With r²SCAN+rVV10, we obtain for the GaBa3N3 (20-21) surface (P63/m) a specific surface energy of 0.67 J m⁻².